Crystal	Symmetry	Method	Enthalpy of mixing ΔH_mix from the R3m end members Ge9Si and Ge9Sn [meV atom⁻¹]
Ge18SnSi	Cm	LDA	0.323